| compound | symmetry | case | method | remark | result |
|---|---|---|---|---|---|
| elementary step Ta(CH3)2* + * → Ta(CH2)(CH3)* + H* on Al3Ta(110) with Al termination | - | - | RPBE//rev-vdW-DF2 | the barrier may be too low, as DFT didn't follow the whole path | transition-state energy relative to the adsorbed reactant 0.72 eV |
| a-Al2O3 with a surface OH coverage of 7.2 per nm² | - | reaction O-H* + AlMe2(OiPr) → O-AlMe2* + iPrOH (AlMe2(OiPr) = isopropoxodimethylaluminium), 1.11 nm² cell | r²SCAN+rVV10 | this method missed its lab check on barriers; an unconfirmed saddle; one patch of a glass that a learned potential made; the slab has a lower form | apparent barrier (transition state vs. separated reactants) -2.41 eV |
| ordered Ge0.25Si0.75 | P-4m2 | sodium incorporated on the silicon sublattice (NaSi), an ordered alloy, on the 2g site with 2 Si + 2 Ge neighbours at a mean 2.38 Å | DD-RSH-CAM | this method missed its lab check on levels | E_ZPL (electron capture, initial charge +1) 0.69 eV; structural relaxation energy after a defect of charge +1 captures an electron 0.14 eV; average vibrational quantum for electron capture by a centre of charge +1 20 meV; lower bound to the Huang-Rhys S factor for electron capture at a centre in charge state +1 6.8; classical electron capture barrier for charge state +1 0.56 eV; luminescence peak if a centre of charge +1 captures an electron radiatively 0.55 eV |
| dissociative ionization of gaseous C2H3Cl into CHClCH + H⁺ + 2 e⁻ by electron impact | - | parent molecule: chloroethylene | PBE0-D3(BJ)//ωB97X-D3(BJ) | - | reaction threshold energy from thermochemistry at 0 K 18.27 eV |